DFT results

- ordered Hf0.25Zr0.75N (P-6m2, hexagonal): GGA-PBEsol D(E) averaged from about 0.2 eV below to about 0.2 eV above EF 0.281 states/eV per atom